Computed values

At the PET-MAD-S 1.6 (machine-learned potential) level, a neutral In vacancy in AuAg9In2 in P4/mmm (24-atom cell, from the pure elements) shows a defect formation energy of 1.07 eV.